Computed values

orthorhombic Ga2SeS in Pmn2_1 by PBE → harmonic average of the effective mass of holes over crystal directions 0.769 mₑ
monoclinic LuYTa2O8 in C2 by LDA → harmonic average of the effective mass of holes over crystal directions 1.789 mₑ
In2GaAlS6 in P-6m2 by PBE → harmonic average of the effective mass of holes over crystal directions 0.822 mₑ
cubic Sr2TiSnO6 in Fm-3m, +2% (001) biaxial strain, out-of-plane dimension fixed by PBEsol (remark: doubtful) → harmonic average of the effective mass of holes over crystal directions 1.124 mₑ
Hf2ZrS6, sheet by PBEsol → harmonic average of the effective mass of holes over crystal directions 0.239 mₑ
Pb2SbNbO6 in Amm2, +2.4% biaxial strain in the (001) plane by PBE → harmonic average of the effective mass of holes over crystal directions 0.475 mₑ
monoclinic In2GeHfO7 in Cm by PBEsol (remark: doubtful) → harmonic average of the effective mass of holes over crystal directions 2.165 mₑ
monoclinic Ga5ScN6 in Cm by PBEsol → harmonic average of the effective mass of holes over crystal directions 1.234 mₑ
theta-aluminum(III) oxide by PBEsol → harmonic average of the effective mass of holes over crystal directions 4.140 mₑ
monoclinic HfPtS4 in P2/m, under uniaxial strain of -1.5% in the [001] direction by LDA → harmonic average of the effective mass of holes over crystal directions 0.508 mₑ, strain energy 1.356 meV/atom, uniaxial stress σ (positive in tension) -1.428 GPa
Pb5STe4 in I4/mmm, +1.5% biaxial strain in the (001) plane by PBE (remark: doubtful) → harmonic average of the effective mass of holes over crystal directions 0.151 mₑ
trigonal Ga3AlIn2N6 in P31m by LDA → harmonic average of the effective mass of holes over crystal directions 0.397 mₑ
trigonal GeInSb3S7 in P3m1, same cell size and shape as GeBiSb3S7 by rVV10 (remark: doubtful) → harmonic average of the effective mass of holes over crystal directions 1.559 mₑ
monoclinic Sr2HfPbO6 in C2/m by MS2 (remark: doubtful) → harmonic average of the effective mass of holes over crystal directions 2.192 mₑ
Bi3AsSe6, nanosheet by PBE → harmonic average of the effective mass of holes over crystal directions 0.901 mₑ
Ge3HfO8 in Immm, +1.5% uniaxial strain along [010], other dimensions held by PBE → harmonic average of the effective mass of holes over crystal directions 1.651 mₑ, strain energy 2.693 meV/atom, uniaxial stress σ (positive in tension) 5.285 GPa